r²SCAN gives the (001) surface of BaPdSn (space group P213) (10.6 Å film) a density of states within about 0.2 eV of the Fermi level of 0.588 states/eV per atom. PET-OMat-S (machine-learned potential) gives Pb₅SnS₆ (space group #10) an energy of formation of -0.5 eV per atom. HSE predicts that the (100) surface plane of ordered Mg₀.₅Hg₀.₅Te (space group #31) (film 4.6 angstroms in thickness) has an ionization potential of 5.9 eV. HSE06+D3(BJ) predicts that a freestanding sheet of ordered WSe₁.₅Te₀.₅ (space group #6) (1-layer-thick film) (remark: doubtful: it includes the strain energy of another functional's geometry) has an energy of formation of -0.3 eV per atom. r²SCAN predicts that a freestanding sheet of VTe₅ has a density of states within about 0.4 eV of the Fermi level of 0.304 states/eV per atom, a spin polarisation near the Fermi level of 47.88 % and a largest spin moment on one atom of 1.659 μB. GGA-PBEsol predicts that Pd3Cd (space group Pm-3m) has a volume of 15 Å³ per atom. HSEsol predicts that the (110) surface plane of Ba₃Sc₂Bi₄ (space group #12) (film 13.8 angstroms in thickness) (remark: doubtful: the k-mesh, or the interpolation on it, may be too coarse) has an ionization potential of 3.7 eV. PBEsol0 predicts that ScSeS (space group #2) has a calculated widest gap near the Fermi level of 2.465 eV and a calculated gap between filled and empty levels of 2.465 eV. r²SCAN gives a neutral O self-interstitial in Sr₄TiCoO₈ (space group #65) (supercell size: 28 atoms) a largest spin moment on one atom of 0.817 μB. PET-OMat-S (machine-learned potential) predicts that a neutral Co monovacancy (next to 6 Co, 2 V and 4 Zn) in VCo₅Zn₂ (space group #139) (32-atom cell, μi = μi(pure element)) has a defect formation energy of 1.3 eV. r²SCAN gives the (101) surface plane of Fe₂Ir₃Zn (space group #123) (film 10.4 angstroms in thickness) a density of states within about 0.2 eV of the Fermi level of 0.940 states/eV per atom, a spin polarisation near the Fermi level of 4.77 % and a largest spin moment on one atom of 3.127 μB. HSEsol predicts that Ca₂IrRhGe₄ (space group #38) has a density of states within about 0.4 eV of the Fermi level of 0.340 states/eV per atom.